Simulation summary

Compound & Symmetry & Functional & Formation energy [eV per atom] \\
\hline
HfTi2Ta & P4/mmm & r2SCAN & 0.1 \\
Ac(HF)(BF4)2F & P21/m & r2SCAN & -3.3 \\